WC-type tantalum(III) nitride, (11-20) surface, thickness t = 4.4 Å
functional: PBEsol
electron work function: 4.22 eV
experiment: TaN (phase not stated): work function = 4.3 eV (film, approximate, gate metal)